Computed values

RPBE on r²SCAN geometries gives Rh diffusing by the vacancy mechanism in titanium silicon carbide (Ti3SiC2) (P63/mmc) (on Si's site, paired with a vacancy of Si) (remark: not checked against measurements; a lower path may be missing; activation energies built on it missed their lab check) a migration barrier within the (001) plane of 0.75 eV and a highest saddle-point energy for solute jumps, relative to the most stable solute–vacancy pair of 0.30 eV.

DFT-r2SCAN predicts that interstitial Rh diffusion in molybdenum mononitride (MoN) (Pnma) (axes b < c < a) (remark: not checked against measurements; the perfect host can distort, which makes this less sure) has an activation energy for migration in the [010] direction of 1.81 eV, a migration barrier in all three dimensions of 2.11 eV and a transition-state solution energy of Rh, highest saddle, vs. elemental bulk Rh of 9.41 eV.

DFT-PBEsol gives interstitial Ag diffusion in wurtzite beryllium oxide (path: the lowest for long-range travel within one plane, charge 0) (remark: not checked against measurements) a migration barrier of 1.42 eV.

DFT-r2SCAN predicts that diffusion of the pair of substitutional Ag and a vacancy on Al sites along the Σ5 (310)[001] symmetric tilt grain boundary in CsCl-type IrAl (remark: not checked against measurements; a path might leave an antisite behind) has an energy barrier to migration along [1-30] of 5.21 eV, a lowest-direction migration energy relative to bulk of -1.55 eV and a migration barrier in the easiest direction minus the bulk's, plus the segregation energy of -2.03 eV.

PBEsol on r²SCAN geometries predicts that interstitial Na diffusion in vanadium nitride (VN) (P-6m2) (remark: not checked against measurements; a structure wasn't relaxed in its final electronic state) has an activation energy for migration in the [001] direction of 0.39 eV, a migration barrier in all three dimensions of 1.20 eV and a transition-state solution energy of Na, highest saddle, vs. elemental bulk Na of 12.32 eV.

DFT-r2SCAN gives Ag diffusing by the vacancy mechanism in titanium disilicide (TiSi2) (Cmcm) (on Si's site, paired with a vacancy of Si, axes a < c < b) (remark: not checked against measurements; activation energies built on it missed their lab check) an activation energy for migration in the [100] direction of 0.84 eV, an upper-bound migration barrier for diffusion in the (010) plane of 0.87 eV, an upper-bound activation energy for migration in three dimensions of 2.30 eV and a highest saddle-point energy for solute jumps, relative to the most stable solute–vacancy pair of 0.77 eV.

optB86b-vdW on r²SCAN geometries predicts that vanadium diffusing by the vacancy mechanism in Ni2Al3 (P-3m1) (on Al's site, paired with a vacancy of Al) (remark: not checked against measurements; an upper bound; activation energies built on it missed their lab check) has a migration barrier within the (001) plane of 0.74 eV, an upper-bound activation energy for migration in three dimensions of 0.94 eV and a highest saddle-point energy for solute jumps, relative to the most stable solute–vacancy pair of 0.74 eV.

DFT-PBEsol predicts that diffusion of the pair of substitutional S and a vacancy on Al sites in bulk CsCl-type RhAl (remark: not checked against measurements) has a migration energy of 2.12 eV.

optB86b-vdW on r²SCAN geometries predicts that Sb diffusing by the vacancy mechanism in hafnium nitride (HfN) (Fm-3m) (on N's site, paired with a vacancy of N) (remark: not checked against measurements; activation energies built on it missed their lab check) has a migration barrier in all three dimensions of 3.25 eV and a highest saddle-point energy for solute jumps, relative to the most stable solute–vacancy pair of 3.10 eV.

RPBE on r²SCAN geometries gives interstitial Sb diffusion in dinickel silicide (Ni2Si) (Pnma) (axes b < a < c) (remark: not checked against measurements; the whole cell distorts, so it may depend on the cell's size) an activation energy for migration in the [010] direction of 1.71 eV, a migration barrier in all three dimensions of 1.86 eV and a transition-state solution energy of Sb, highest saddle, vs. elemental bulk Sb of 6.86 eV.

RPBE gives diffusion of the interstitial O along the coincidence interface of C54 TiSi2(001) with N-terminated wurtzite AlN(000-1) (matched at 4:9 surface cells, rotated by 0.1°, AlN strained by 2.5% and 1.9%, with a the shortest axis and c the longest) (remark: the same calculation in r2SCAN missed its lab check; an idealized interface) an energy barrier to migration along [110] of 1.30 eV, a migration barrier in the plane, perpendicular to [110] of 1.30 eV, a lowest-direction migration energy relative to bulk of 0.95 eV and a migration barrier in the easiest direction minus the bulk's, plus the segregation energy of -1.72 eV.

DFT-r2SCAN gives Sb diffusing by the vacancy mechanism in ruthenium (Ru) (P63/mmc) (on Ru's site, paired with a vacancy of Ru) (remark: not checked against measurements) a migration barrier within the (001) plane of 2.52 eV, an upper-bound activation energy for migration in three dimensions of 2.54 eV, a highest saddle-point energy for solute jumps, relative to the most stable solute–vacancy pair of 0.91 eV and a solute–vacancy binding enthalpy at 0 K (positive when the pair is bound) of 0.69 eV.

DFT-PBEsol predicts that diffusion of the pair of substitutional Al and a vacancy on Si sites in bulk tetragonal MoSi2 (remark: the same calculation in r2SCAN missed its lab check) has a migration energy of 0.62 eV.

DFT-r2SCAN gives K diffusing by the vacancy mechanism in tungsten carbide (WC) (P-6m2) (on W's site, paired with a vacancy of W) (remark: not checked against measurements; activation energies built on it missed their lab check) a migration barrier within the (001) plane of 4.80 eV, an upper-bound activation energy for migration in three dimensions of 4.83 eV and a highest saddle-point energy for solute jumps, relative to the most stable solute–vacancy pair of 1.54 eV.

DFT-PBEsol predicts that diffusion of the pair of substitutional Cu and a vacancy on Ta sites along the (10-12) twin boundary in WC-type TaN (remark: not checked against measurements; the defect probably lies lower away from the boundary) has an energy barrier to migration along [1-210] of 3.50 eV and an energy barrier to migration along [10-1-1] of 4.74 eV.

RPBE on r²SCAN geometries gives interstitial Ir diffusion in zirconium (Zr) (P63/mmc) (remark: not checked against measurements; a lower path may be missing; activation energies built on it missed their lab check) a migration barrier in all three dimensions of 0.32 eV.

DFT-HSE06 gives interstitial Ru diffusion in hafnon (hafnium silicate) (path: the lowest for long-range travel along one line, charge +2) (remark: a change of spin could lower the barrier; not checked against measurements) a migration barrier of 2.21 eV and an activation volume for migration (positive when the barrier increases with pressure) of 7.1 Å3.

RPBE predicts that diffusion of the pair of substitutional In and a vacancy on Ni sites along the Σ3 (112)[1-10] symmetric tilt grain boundary in CsCl-type NiAl (remark: not checked against measurements; a path might leave an antisite behind; a lower path may exist) has an energy barrier to migration along [1-10] of 2.28 eV, an energy barrier to migration along [11-1] of 2.98 eV, a lowest-direction migration energy relative to bulk of -0.07 eV and a migration barrier in the easiest direction minus the bulk's, plus the segregation energy of -1.15 eV.

DFT-PBEsol predicts that interstitial Pd diffusion in sapphire (alumina) (path: the lowest for long-range travel, charge +2) (remark: a change of spin could lower the barrier; not checked against measurements) has a migration barrier of 2.76 eV and an activation volume for migration (positive when the barrier increases with pressure) of 4.0 Å3.

optB86b-vdW on r²SCAN geometries gives Na migration by the interstitial mechanism in HfB2 (P6/mmm) (remark: not checked against measurements) a migration barrier within the (001) plane of 0.73 eV and a migration barrier in all three dimensions of 2.10 eV.

optB86b-vdW on r²SCAN geometries predicts that Cd migration by the vacancy mechanism in Mo3Si (Pm-3n) (on Mo's site, paired with a vacancy of Mo) (remark: not checked against measurements; an upper bound; activation energies built on it missed their lab check) has an activation energy for migration in the [010] direction of 3.43 eV, an upper-bound activation energy for migration in three dimensions of 3.74 eV and a highest saddle-point energy for solute jumps, relative to the most stable solute–vacancy pair of 1.98 eV.

DFT-r2SCAN predicts that interstitial Os diffusion in divanadium nitride (V2N) (P-31m) (remark: not checked against measurements) has a migration barrier within the (001) plane of 2.31 eV, a migration barrier in all three dimensions of 3.03 eV and a transition-state solution energy of Os, highest saddle, vs. elemental bulk Os of 7.76 eV.

DFT-HSE06 predicts that Ca migration by the interstitial mechanism in zinc-blende GaAs (F-43m) (path: the lowest for long-range travel, charge +2) has a migration barrier of 1.50 eV.

optB86b-vdW on r²SCAN geometries gives W migration by the vacancy mechanism in ScAl (Pm-3m) (on Al's site, paired with a vacancy of Al) (remark: not checked against measurements; the whole cell distorts, so it may depend on the cell's size; an upper bound; activation energies built on it missed their lab check) a migration barrier in all three dimensions of 2.81 eV and a highest saddle-point energy for solute jumps, relative to the most stable solute–vacancy pair of 2.62 eV.